formula & method & remark & lowest hopping diffusion barrier [eV] \\
\hline
Na monomer on Cu(100) & r2SCAN+rVV10 & this method missed its lab check on barriers & 0.076 \\
S monomer on Ru(0001) & DFT-PBEsol & the same calculation in r2SCAN+rVV10 missed its lab check on barriers & 0.506 \\
Mo monomer on W(110) with a quarter of the first-layer atoms replaced by Ta & DFT-PBEsol & not checked against measurements; the added element's arrangement is assumed & 1.375 \\
single Mo adatom on Mo(110) under 3% biaxial compressive strain & DFT-PBEsol & not checked against measurements & 0.595 \\